compound; system; method; remark; log10 of the diffusion pre-exponential factor D0 in cm²/s, charge state +2, 100 to 400 °C
O vacancy in a-InGaZnO₄ (quench rate 270 K/ps); 168-atom supercell, sample 2; HSE06 + transition-state theory with r2SCAN prefactors; "a learned potential made the glass; not checked against measurements; corrected for the glass's own relaxation"; 1.2